Computed values

Calculations on NaLiNb$_2$O$_4$ [P$\bar{3}$m1] with DFT (r2SCAN) yield a basal-plane hole effective mass of 0.56 m0 and a c-axis hole mass m$_h$,c of 1.7 m0.
With DFT (r2SCAN), we obtain for Hf$_7$SiO$_{16}$ [P$\bar{1}$] a hole mass m$_h$ at 19 degrees from [110] of 1.8 m0, a hole mass m$_h$ at 14 degrees from [011] of 13 m0 and a hole mass m$_h$ at 11 degrees from [1$\bar{1}$1] of 21 m0.
With DFT (r2SCAN), we obtain for MgGaAlF$_6$ [P312] a basal-plane hole effective mass of 2.3 m0 and a c-axis hole mass m$_h$,c of 1.2 m0.
Calculations on ZnHf(SO4)3 [R3c] with DFT (r2SCAN) yield a basal-plane hole effective mass of 10 m0 and a c-axis hole mass m$_h$,c of 5.6 m0.
Calculations on SrAu2SnSe4 [I222] with r2SCAN+rVV10 yield a c-axis hole mass m$_h$,c of 0.34 m0, an effective mass of holes in the b direction of 0.57 m0 and a m*$_h$,a of 2.1 m0.
With DFT (r2SCAN), we obtain for Ce$_2$CdZnAs$_2$O$_2$ [P$\bar{4}$m2] a basal-plane hole effective mass of 25 m0 and a c-axis hole mass m$_h$,c of 14 m0.
With DFT (r2SCAN), we obtain for Cu2CdSiTe2S2 [C2] a hole effective mass at 22° from the normal to the ab plane of 0.26 m0, an effective mass of holes in the b direction of 0.62 m0 and a hole mass m$_h$ at 3 degrees from [10$\bar{1}$] of 2.5 m0.
With r2SCAN+rVV10, we obtain for CsRbPtS$_2$ [Imm2] a m*$_h$,a of 0.82 m0, an effective mass of holes in the b direction of 1.1 m0 and a c-axis hole mass m$_h$,c of 2.9 m0.